{"formula": "a free-standing (001) film of 6 cation layers cut from monoclinic (P21/c) HfO2", "case": "2×1 cell, bare, doped with 2 Sm for Hf and 1 O vacancy per 53 Å² cell, dopants in the second cation layer", "xc": "PBEsol on r2SCAN+rVV10 geometries", "remark": "the same calculation in r2SCAN+rVV10 missed its lab check; includes a move of the O vacancy to the surface; the doped film is only metastable with the dopants in the middle", "segregation energy from the film's middle (negative if favorable) [eV per Sm]": -0.419}